First-principles data

tetragonal Cu₂Bi₂O₂SSe (P4mm), sheet, 2 layers thick
functional: MACE-MPA-0+D3(BJ) (machine-learned potential)
cleavage energy: 2.29 J m-2

orthorhombic Ca₃Cu₂Ga₉ (Immm)
functional: DFT-PBEsol
near-Fermi-level density of states (DOS, window half-width ≈ 0.4 eV): 0.273 states/eV per atom
shear modulus (VRH average): 36.76 GPa
E_Hill: 92.70 GPa
Poisson's ratio from the Hill-averaged bulk and shear moduli: 0.261

monoclinic aluminum niobate (C2/c)
functional: DFT-HSE06
V/N: 9.4 Å3/atom

monoclinic WMo₃Se₇Te (Pm), V_Mo⁰ (next to 4 Se and 2 Te), 24 atoms/cell
functional: HSEsol
calculated highest occupied to lowest unoccupied eigenvalue gap: 0.000 eV

Ti2Nb4N3 (Cm), Hf substituting for Nb (site 3 of 3), 1 in 12
functional: r2SCAN+SOC
remark: doubtful: it includes the strain energy of another functional's geometry
energy of substitution: -0.24 eV

MgZnSi2O6 (C2/c), (001) surface, 9.9 Å film
functional: DFT-HSE06
surface energy σ: 1.25 J m-2

orthorhombic lead(II) oxide (Pnma), sheet, 4 layers thick
functional: vdW-DF
ionization potential (IP): 4.35 eV

monoclinic Ba₂Pd₆BSb (C2/m), V_Ba⁰, 30 atoms/cell
functional: r2SCAN+SOC
near-Fermi-level density of states (DOS, window half-width ≈ 0.4 eV): 0.474 states/eV per atom

orthorhombic AgCuIn₄ (Cccm), V_In⁰ (site 2 of 2), 36 atoms/cell
functional: DFT-PBEsol
near-Fermi-level density of states (DOS, window half-width ≈ 0.4 eV): 0.353 states/eV per atom

ScHfNi (Pnma), (001) surface, 3.8 Å film
functional: mBEEF
remark: doubtful: it includes the strain energy of another functional's geometry
surface energy σ: 1.62 J m-2

Zr6MoAg (C2/m)
functional: DFT-r2SCAN
near-Fermi-level density of states (DOS, window half-width ≈ 0.4 eV): 1.025 states/eV per atom

trigonal BaMgAu₂Zn₂ (P3̄m1), (101̄0) face, 3.9 Å thick layer
functional: optB88-vdW
work function: 3.50 eV

orthorhombic SrAl (Cmcm), Al_Sr⁰, 32 atoms/cell
functional: DFT-HSE06
near-Fermi-level density of states (DOS, window half-width ≈ 0.4 eV): 0.513 states/eV per atom

monoclinic W₅Mo (C2/m), (110) face, 12.0 Å thick layer
functional: vdW-DF2
work function: 4.45 eV

tetragonal LaRuGe₃ (I4mm), (100) face, 8.8 Å thick layer
functional: DFT-PBEsol
work function: 4.12 eV

tetragonal MoPd₁₂Au₃ (P4/mmm), Pt_Au (site 2 of 2), on 1 of 6 sublattice sites
functional: WC
near-Fermi-level density of states (DOS, window half-width ≈ 0.4 eV): 1.146 states/eV per atom